gaseous Pd(allyl)H, name: (allyl)hydridopalladium / ωB97X-D3(BJ) / zero-point energy 2.117 eV
wurtzite gallium mononitride [P63mc, No. 186], point defect N_i, charge 0, spin 1/2, about Cs symmetry, nucleus: Ga with 4 N at 1.89 to 1.94 Å, 2.63 Å from the atom with the most spin, mean of 2 alike / DD-PBE0 on HSE06 geometries / quadrupole coupling eQVzz/h of ⁶⁹Ga 24.1 MHz / net spin on the atom (in its Voronoi cell) 0.032 electrons
aqueous [MoCl(OH)3(H2O)2], distorted octahedral, triplet / ωB97M-V/SMD//B3LYP-D4 with no outer waters / intrinsic atomic orbital charge on Mo 1.61 e / intrinsic atomic orbital charge on the Cl ligand -0.57 e / mean intrinsic atomic orbital charge per hydroxide ligand -0.45 e / mean intrinsic atomic orbital charge per water ligand 0.16 e / intrinsic atomic orbital charge on the most positive H 0.443 e / spin population on Mo 1.89
beta-trisilicon tetranitride, point defect Ga_Si, charge 0, spin 1/2, about Cs symmetry, nucleus: Si with 4 N at 1.72 to 1.74 Å, 4.22 Å from the atom with the most spin, mean of 2 alike / hybrid DFT (HSE06) / net spin on the atom (in its Voronoi cell) 0.000 electrons
amorphous Ga-Zn oxide (Ga:Zn = 1:1), metal with the most spin at an O vacancy (charge +1) / HSE06 on r2SCAN geometries (remark: not checked against measurements; a learned potential made the glass; this method's Ga and In couplings were 30 to 70% too small in two measured radicals; the isotropic part lacks core polarization; such forms are almost never the stable ones; some sites may ionize in a larger cell; some sites aren't minima in HSE06) / isotropic ⁶⁹Ga hyperfine coupling (mean over 27 sites where that is Ga) 2116 MHz / isotropic ⁶⁹Ga hyperfine coupling (lowest of 27 sites where that is Ga) 836 MHz / isotropic ⁶⁹Ga hyperfine coupling (highest of 27 sites where that is Ga) 4338 MHz / scatter (1σ) of the isotropic ⁶⁹Ga hyperfine coupling (over 27 sites where that is Ga) 922 MHz
amorphous SiO2 bearing 4.1 OH groups per square nanometer, Si atom (in H2ISi; bonded to 2 H and I, and to O of the surface) of the adsorbed product of the step O-H* + SiH2I2 → O-SiH2I* + HI, adsorption density 0.69 nm⁻² / HSE06 ΔSCF on r2SCAN+rVV10 geometries (remark: not checked against measurements; one small patch, and a learned potential made the glass; the surface is metastable, as it has a lower form; the product may have lower forms) / core-level Si 2p3/2 binding-energy shift (relative to Si bonded to 2 H and 2 I in gaseous SiH2I2) -0.05 eV
bare W(110), reaction [C2H5O]* + MoOCl4 → Cl* + [C2H5O]MoOCl3 at a full inhibitor layer of ethanol (bound by EtOH → C2H5O* + ½ H2; 6.7 per nm²), 1.48 nm² cell / r2SCAN+rVV10 (remark: not checked against measurements; other bonds change too) / reaction energy (from the separated reactants to the adsorbed products) -2.09 eV / reaction energy (from the separated reactants to the separated products) -0.31 eV
Σ75 (7-51)[11-2] symmetric tilt grain boundary in rock-salt ZrN / DFT-PBEsol (remark: not checked against measurements) / work of separation 3.22 J/m²
gaseous CuCp(C2H4), name: (cyclopentadienyl)(ethylene)copper / B2GP-PLYP-D3(BJ)//ωB97X-D3(BJ) (remark: not checked against measurements) / vertical ionization energy 7.58 eV / adiabatic ionization energy 7.48 eV
wurtzite ZnO [P63mc], F on O's site next to N on O's site, charge +1, spin 1/2, about Cs symmetry, nucleus: O with 4 Zn at 1.92 to 1.99 Å, 3.24 Å from the atom with the most spin, mean of 2 alike / r2SCAN on HSE06 geometries (remark: in a test radical the isotropic part was over 25% off the all-electron value) / isotropic ¹⁷O hyperfine coupling a -1.87 MHz / axial ¹⁷O hyperfine coupling b (A∥ = a + 2b) -2.94 MHz
tmm adsorbed on Mo(111), tmm: trimethylenemethane / r2SCAN+rVV10//rev-vdW-DF2 (remark: the same calculation in rev-vdW-DF2 missed its lab check) / formation energy (against CH4(g) and H2(g)) 2.46 eV
polar orthorhombic (Pca21) ZrO2 with Ce on 12.5% of the cation sites, with the dopants clustered on neighbouring sites, stress-free, Zr28Ce4O64 cell, uniform polarization reversal with the polar and spacer layers swapping roles / r2SCAN+rVV10 (remark: this method missed its lab check; real films switch at far lower fields) / intrinsic coercive field from the path's steepest slope (forward) 6.7 MV/cm / intrinsic coercive field from the path's steepest slope (backward) 4.3 MV/cm
reaction Al(CH3CH(CH2)CH3)(acac)* → Al(CH3CH(CH2)CH3)* + acac* on Al-terminated RuAl(100), acac: acetylacetonate / rev-vdW-DF2 (remark: this method puts whole depositions too far uphill) / reaction energy (each species adsorbed separately) 2.03 eV
amorphous InGaZnO4 of low density (5.24 g/cm³), In atom (bonded to 5 O; 3.73 Å from the defect) at an O vacancy (charge +2; the missing O was bonded to 1 In, 1 Ga and 1 Zn; nearest metals Ga at 2.1 Å, In at 2.4 Å, Zn at 2.4 Å, Zn at 2.8 Å and In at 3.2 Å) / DFT (r2SCAN) (remark: such values missed their lab check, which had only other elements; a learned potential made the glass; the sign means little, as η is near 1) / quadrupole coupling C_Q of ¹¹⁵In 254 MHz / field-gradient asymmetry η 1
amorphous In-Ga-Zn-O (In:Ga:Zn = 3:1:2), In atom (bonded to 5 O; 3.41 Å from the defect) at interstitial H (charge -1; as H on metal; nearest metals Ga at 1.7 Å, In at 1.9 Å, Zn at 2.2 Å, Ga at 3.0 Å and In at 3.4 Å) / LAK on r2SCAN geometries (remark: such values missed their lab check, which had only other elements; a learned potential made the glass; the structure isn't a minimum in HSE06; usually not the lowest form at this charge; the sign means little, as η is near 1) / quadrupole coupling C_Q of ¹¹⁵In 185 MHz
Al2CuIr [Cmme, No. 67], after r2SCAN structural relaxation, unit cell with a < c < b / DFT (r2SCAN) / ballistic conductance per area (across the (001) plane) 0.0614 ×10¹⁵ S/m² / ballistic conductance per area (across the (100) plane) 0.111 ×10¹⁵ S/m² / ballistic conductance per area (across the (010) plane) 0.0984 ×10¹⁵ S/m² / ballistic conductance per area (across the (110) plane) 0.115 ×10¹⁵ S/m² / ballistic conductance per area (across the (101) plane) 0.104 ×10¹⁵ S/m² / ballistic conductance per area (across the (011) plane) 0.0778 ×10¹⁵ S/m²
otherwise hydrogen-covered silicon (111) surface, reaction GeCl4(g) → GeCl3* + Cl* (dissociative adsorption) at two neighbouring top atoms (bare Si and bare Si), lateral cell area of 1.15 nm² / HSE06-D3(BJ)//r2SCAN+rVV10 (remark: not checked against measurements) / adsorption energy before reaction (negative if bound) -0.57 eV / reaction energy (from the separated reactants to the product) -3.52 eV
bare TiN(100) vs. a-SiO2, σ(OH) = 4.1 nm⁻², initial uptake of MoCl5 after the inhibitor methanethiol (100 Pa; a layer with a one-molecule gap in each cell wherever it stays), 10 Pa precursor partial pressure / transition-state theory on rev-vdW-DF2//r2SCAN+rVV10 (no better than guessing on published processes) (remark: this method missed its lab check on sticking probabilities; first steps on ideal surfaces, not a film's selectivity; one patch of a glass that a learned potential made; the limits are for a further step that takes 1 s or no time; the slab has a lower form; this approach missed its lab check on selectivity; uptake on SiO2 may be too low; uptake on TiN(100) is rough) / lower limit of log10 of the uptake rate on TiN(100) over that on SiO2 (250 °C) -0.9 / lower limit of log10 of the uptake rate on TiN(100) over that on SiO2 (400 °C) -3.9 / upper limit of log10 of the uptake rate on TiN(100) over that on SiO2 (250 °C) 2.0 / upper limit of log10 of the uptake rate on TiN(100) over that on SiO2 (400 °C) 2.5
bare Ru(0001), O atom (in C5O5W; bonded to C, and to Ru of the surface; O-C 1.21 Å, O-surface Ru 2.28 Å) of reacted W(CO)6 (split into C5O5W (on Ru) and CO (on Ru)), coverage 0.99 per nm² / r2SCAN on r2SCAN+rVV10 geometries (remark: other products may be lower) / Bader charge of O (ground state) -1.16 e / Bader charge of O (with the core hole, counting its charge) -0.76 e / adsorbate's gain of Bader electrons with the core hole (which overstates the charge transfer) 0.85
β-gallia, point defect Cr_Ga, at the Ga site with 4 O neighbors (average distance 1.84 Å), spin moment 1 μB in the +2 charge state and 2 μB in the +1 charge state, with the +1 charge state in a metastable structure / hybrid DFT (HSE06) (remark: such barriers missed their lab check, and real ones can be far lower) / classical capture barrier from the configuration-coordinate curves (electron capture at charge +2) 0.73 eV / Marcus capture barrier (electron capture at charge +2) 0.83 eV
COH(a) → OH(a) + C(a), Mo5Si3(110), Si termination / harmonic transition-state theory on rev-vdW-DF2 (remark: this method missed its lab check on barriers) / log10 of the forward rate constant in s⁻¹ (200 °C) 0.2 / log10 of the forward rate constant in s⁻¹ (300 °C) 2.3 / log10 of the forward rate constant in s⁻¹ (400 °C) 3.9 / log10 of the backward rate constant in s⁻¹ (300 °C, per site at unit coverages) 0.3
substitutional Pd at the Ni site 1.7 Å below the Ni/Si-terminated NiSi(111) surface, axis convention b < a < c / rev-vdW-DF2 / height of Pd above the clean surface's top atoms -1.63 Å / displacement of Pd from the lattice site 0.06 Å / distance from Pd to the nearest Si 2.36 Å / distance from Pd to the nearest Ni 2.68 Å / Bader charge of Pd -0.87 e / largest displacement of a host atom 0.18 Å
Te(tBu)2 adsorbed on bare Cu(111), non-dissociative adsorption, θ = 0.67 nm⁻² / r2SCAN+rVV10 / deformation energy of the surface 0.07 eV / deformation energy of the adsorbate 0.13 eV / interaction energy of the deformed adsorbate and surface -1.86 eV / nonlocal dispersion term of the adsorption energy -0.74 eV
hydrogen transfer from adsorbed CHNH to the N-terminated ε-TaN(10-11) surface to form adsorbed HCN / harmonic transition-state theory on rev-vdW-DF2 (remark: this method missed its lab check on barriers) / log10 of the forward rate constant in s⁻¹ (200 °C) 2.3 / log10 of the forward rate constant in s⁻¹ (300 °C) 4.2 / log10 of the forward rate constant in s⁻¹ (400 °C) 5.5 / log10 of the backward rate constant in s⁻¹ (300 °C, per site at unit coverages) -0.8
the reaction SiF4* → SiF3* + F* on Ir(211) / rev-vdW-DF2 / Si-F distance in the transition state (breaking bond) 1.73 Å / magnitude of the transition state's imaginary frequency (rigid slab) 95 cm-1 / net Bader charge on the adsorbate in the transition state -0.25 e / zero-point correction to the forward barrier -0.04 eV
vanadium aluminium carbide [P63/mmc, No. 194], point defect Ru_C / DFT (r2SCAN) (remark: not checked against measurements) / solution energy (against bulk Ru and diamond) 5.75 eV
the gas-phase reaction BH2(NEt2) → BH3 + EtN=CHMe / ωB97M-V//PBE0-D3(BJ) (remark: not checked against measurements; the saddle lies below the separated products) / activation enthalpy at 298 K (one step) 206.0 kJ/mol / Gibbs energy of activation at 298 K and 1 bar (one step) 206 kJ/mol / Gibbs energy of activation at 500 K and 1 bar (one step) 205 kJ/mol / Gibbs energy of activation at 700 K and 1 bar (one step) 204 kJ/mol
gas-phase DI channel e⁻ + SiCl2(OSiH3) → 2e⁻ + SiCl(OSiH3)⁺ + Cl / CCSD(T)//ωB97X-D3(BJ) (remark: not checked against measurements) / thermochemical threshold energy at 0 K 11.83 eV
gas-phase reaction Ga(SiH3)3 → Ga(SiH3)2 + SiH3 / CCSD(T)//PBE0-D3(BJ) (remark: not checked against measurements) / bond dissociation enthalpy at 298 K 277.3 kJ/mol
cubic SrTiO3 [Pm-3m], Mg on Sr's site / DD-RSH-CAM / distance from the Mg atom to its nearest neighbour, O (charge +2) 2.09 Å / displacement of the Mg atom from the lattice site (charge +2) 0.59 Å / distance from the Mg atom to its nearest neighbour, O (charge 0) 2.03 Å / displacement of the Mg atom from the lattice site (charge 0) 0.89 Å
O vacancy in amorphous In–Ga–O with a cation ratio In:Ga of 1:5, averaged across sites / HSE06 (relaxed in HSE06) (remark: a learned potential made the glass; not checked against measurements; the RPA puts such levels lower in energy) / transition level below conduction band (+2/0) 0.24 eV / transition level below conduction band (+2/0, after any downhill hop at each charge) -0.02 eV / transition level below conduction band (+2/0, with both charges kept at one site) 0.36 eV
amorphous In-Ga-Zn oxide (In:Ga:Zn = 1:3:2), O atom (bonded to 2 Ga and 1 Zn; 3.84 Å from the defect) at interstitial H (charge -1; as H on metal; nearest metals In at 1.8 Å, Zn at 2.0 Å, In at 2.8 Å, Ga at 2.9 Å and Zn at 3.2 Å) / HSE06 on r2SCAN geometries (remark: such values missed their lab check; a learned potential made the glass; usually not the lowest form at this charge) / quadrupole coupling C_Q of ¹⁷O -2.85 MHz